1. GaInSbP (I212121): SCAN (remark: doubtful: it includes the strain energy of another functional's geometry) formation energy -0.2 eV/atom
2. In3AlO6 (Cm): DFT (PBEsol) formation energy -1.9 eV/atom
3. LiBiTi2O6 (R3): DFT-LDA formation energy -2.8 eV/atom
4. InBiSe3 (P21/m): PBE+D3 formation energy -0.5 eV/atom